{"compound": "gas-phase reaction Ge(OMe)2 → GeH(OMe) + HCHO", "method": "ωB97M(2)//PBE0-D3(BJ)", "remark": "not checked against measurements; the saddle lies below the separated products", "HTS − H_reactants at 298 K, single step [kJ/mol]": 172.4}
{"compound": "gas-phase reaction SiH2Cl2 + H2O → SiH2Cl(OH) + HCl", "method": "ωB97M-V//PBE0-D3(BJ)", "remark": "not checked against measurements; the barrier from the reactants' complex may be much higher", "enthalpy of activation, ΔH‡, at T = 298 K for a single step, with separated reactants as the zero of enthalpy [kJ/mol]": 55.1, "Δ‡G (one step, 298 K, 1 bar, from separated reactants) [kJ/mol]": 99, "Δ‡G (one step, 500 K, 1 bar, from separated reactants) [kJ/mol]": 129, "Δ‡G (one step, 700 K, 1 bar, from separated reactants) [kJ/mol]": 159}
{"compound": "gas-phase protolysis Ru(EtCp)(dmpd) + HCl → Ru(dmpd)Cl + EtCpH", "system": "EtCpH: 1-ethylcyclopentadiene, dmpd: 2,4-dimethylpentadienyl", "method": "PBE0-D3(BJ)//ωB97X-D3(BJ)", "remark": "the same calculation in ωB97M-V missed its lab check on activation energies; the saddle lies below the separated products", "activation enthalpy ΔH‡ at 298 K for the singlet pathway from isolated reactants [kJ/mol]": 100.2}
{"compound": "the gas-phase reaction AlH2(CH3CH(CH3)O) → AlH3 + CH3C(CH3)O", "method": "CCSD(T)//PBE0-D3(BJ)", "remark": "the same calculation in ωB97M-V missed its lab check on main-group barriers; the saddle lies below the separated products", "transition-state enthalpy relative to reactants at 298 K, one step [kJ/mol]": 136.3}
{"compound": "ligand-exchange channel of the gas-phase MoCl₄ + SiH₃N(CH₃)₂ reaction leading to Mo(N(CH₃)₂)Cl₃ + SiH₃Cl", "method": "PW6B95-D3(BJ)//ωB97X-D3(BJ)", "remark": "not checked against measurements", "transition-state enthalpy relative to the separated reactants at 298 K for the triplet pathway [kJ/mol]": -11.2}
{"compound": "the gas-phase reaction Sn(dmamp)2 + NH3 → Sn(NH2)(dmamp) + Hdmamp", "system": "dmamp: 1-dimethylamino-2-methyl-2-propoxo", "method": "r²SCAN-D4//PBE0-D3(BJ)", "remark": "not checked against measurements; the saddle lies below the separated products; the barrier from the reactants' complex may be much higher", "enthalpy of activation, ΔH‡, at T = 298 K for a single step, with separated reactants as the zero of enthalpy [kJ/mol]": 48.7}
{"compound": "the gas-phase oxidative addition RhCl(CO)2 + CH4 → RhH(CH3)Cl(CO)2", "method": "CCSD(T)//ωB97X-D3(BJ)", "remark": "the same calculation in ωB97M-V missed its lab check on activation energies; its basis overbinds saddles with such heavy atoms, so the barrier is probably too low", "activation enthalpy ΔH‡ at 298 K for the singlet pathway from isolated reactants [kJ/mol]": 56.4}
{"compound": "oxidative addition step Rh(acac)(CO) (g) + CH₃CH₂I (g) → Rh(C₂H₅)(acac)I(CO) (g)", "system": "acac: acetylacetonate", "method": "r²SCAN-D4//ωB97X-D3(BJ)", "remark": "the same calculation in ωB97M-V missed its lab check on activation energies; backside and radical paths weren't searched", "activation enthalpy ΔH‡ at 298 K for the singlet pathway from isolated reactants [kJ/mol]": -58.2}
{"compound": "gas-phase reaction P(OEt)3 → P(OH)(OEt)2 + C2H4", "method": "ωB97M(2)//PBE0-D3(BJ)", "remark": "not checked against measurements", "HTS − H_reactants at 298 K, single step [kJ/mol]": 250.5}
{"compound": "the gas-phase reaction Si(CH3)3(OCH3) + cyclo[OSiH2OSiH2] → Si(CH3)3(OSiH2OSiH2OCH3)", "system": "second reactant: a molecular model of a siloxane ring of two Si; surface modeled: silica", "method": "r²SCAN-D4//ωB97X-D3(BJ)", "remark": "not checked against measurements", "activation enthalpy ΔH‡ at 298 K for the singlet pathway from isolated reactants [kJ/mol]": 25.1}
{"compound": "gas-phase reaction Si(CH3)3(OCH3) + Si(OCH3)(OSiH3)3 → Si(CH3)3(OSi(OSiH3)3) + CH3OCH3", "system": "second reactant: a molecular model of a methoxy group; surface modeled: silica", "method": "ωB97M-V//ωB97X-D3(BJ)", "remark": "not checked against measurements", "activation enthalpy ΔH‡ at 298 K for the singlet pathway from isolated reactants [kJ/mol]": 295.9}
{"compound": "the gas-phase reaction Ga(OtBu)3 → Ga(OH)(OtBu)2 + Me2C=CH2", "method": "r²SCAN-D4//PBE0-D3(BJ)", "remark": "not checked against measurements", "HTS − H_reactants at 298 K, single step [kJ/mol]": 219.1}
{"compound": "gas-phase reaction In(NEt2)3 → In(NHEt)(NEt2)2 + C2H4", "method": "ωB97M(2)//PBE0-D3(BJ)", "remark": "not checked against measurements", "HTS − H_reactants at 298 K, single step [kJ/mol]": 255.7}
{"compound": "gas-phase abstraction reaction of H atoms with Si₂H₆ to give SiH₃SiH₂ and H₂", "method": "PW6B95-D3(BJ)//ωB97X-D3(BJ)", "remark": "the same calculation in ωB97M-V missed its lab check on activation energies", "enthalpy barrier at 298 K with respect to the free reactants on the doublet potential energy surface [kJ/mol]": 3.1}
{"compound": "gas-phase reaction HfCl4 + SiH(NH2)3 → HfHCl3 + SiCl(NH2)3", "system": "second reactant: a molecular model of a hydride on nitride; surface modeled: silicon nitride", "method": "ωB97M-V//ωB97X-D3(BJ)", "remark": "not checked against measurements; the saddle lies below the separated products; another of the model's groups binds in the highest saddle, which may lie too low; a lower saddle may exist", "activation enthalpy ΔH‡ at 298 K for the singlet pathway from isolated reactants [kJ/mol]": -7.0}
{"compound": "gas-phase reaction SiH3Ph → SiH2 + C6H6", "method": "r²SCAN-D4//PBE0-D3(BJ)", "remark": "not checked against measurements", "HTS − H_reactants at 298 K, single step [kJ/mol]": 254.2}
{"compound": "gas-phase reaction GeBr4 + HF → GeFBr3 + HBr", "method": "r²SCAN-D4//PBE0-D3(BJ)", "remark": "not checked against measurements; the barrier from the reactants' complex may be much higher", "enthalpy of activation, ΔH‡, at T = 298 K for a single step, with separated reactants as the zero of enthalpy [kJ/mol]": 99.7}
{"compound": "gas-phase ligand-exchange reaction NbI₅ + Si₂H₆ → NbHI₄ + SiH₃SiH₂I", "method": "ωB97M-V//ωB97X-D3(BJ)", "remark": "not checked against measurements", "activation enthalpy ΔH‡ at 298 K for the singlet pathway from isolated reactants [kJ/mol]": 48.9}
{"compound": "gas-phase reaction SiH3OCH(CH2N(CH3)2)(CH3) → CH3N(CH3)CH2C(CH3)O + SiH4", "method": "CCSD(T)//PBE0-D3(BJ)", "remark": "the same calculation in ωB97M-V missed its lab check on main-group barriers", "transition-state enthalpy relative to reactants at 298 K, one step [kJ/mol]": 259.1}
{"compound": "gas-phase abstraction reaction of GeCl₂ with SiH₃ to give GeCl and SiH₃Cl", "method": "PW6B95-D3(BJ)//ωB97X-D3(BJ)", "remark": "the same calculation in ωB97M-V missed its lab check on activation energies; the saddle lies below the separated products", "enthalpy barrier at 298 K with respect to the free reactants on the doublet potential energy surface [kJ/mol]": -46.6}
{"compound": "the gas-phase reaction NH3 + Si(OH)(OSiH3)3 → H2O + Si(NH2)(OSiH3)3", "system": "second reactant: a molecular model of a lone silanol; surface modeled: silica", "method": "ωB97M-V//ωB97X-D3(BJ)", "remark": "not checked against measurements", "activation enthalpy ΔH‡ at 298 K for the singlet pathway from isolated reactants [kJ/mol]": 123.5}
{"compound": "gas-phase reaction ZnMe(NHMe) → ZnHMe + HN=CH2", "method": "CCSD(T)//PBE0-D3(BJ)", "remark": "not checked against measurements", "HTS − H_reactants at 298 K, single step [kJ/mol]": 175.1}
{"compound": "the gas-phase reaction BMe2(NHEt) → BMe2(NH2) + C2H4", "method": "PBE0-D3(BJ)", "remark": "not checked against measurements", "HTS − H_reactants at 298 K, single step [kJ/mol]": 347.2, "single-step entropy of activation, ΔS‡, at 298 K and 1 bar [J/(mol K)]": 0}
{"compound": "the gas-phase reaction MoOF4 + B(OH)(OSiH3)2 → Mo(OB(OSiH3)2)(OH)F4", "system": "second reactant: a molecular model of boron's hydroxyl; surface modeled: silica", "method": "r²SCAN-D4//ωB97X-D3(BJ) (ωB97X-V for some structures)", "remark": "not checked against measurements", "activation enthalpy ΔH‡ at 298 K for the singlet pathway from isolated reactants [kJ/mol]": 84.7}